Simulation summary

When N on C's site with added H near the interface of nitrided SiO2 on the polar faces of 4H-SiC (Si-face 4H-SiC(0001)/nitrided SiO₂ interface 1, 6.4 Å on the 4H-SiC side) is calculated with r2SCAN (remark: one site in one model; shallow levels aren't counted; its depth differs with its charge), the stable charge with the Fermi level at the VBM of 4H-SiC is 2 e and the stable charge with the Fermi level at the CBM of 4H-SiC is 0.00 e.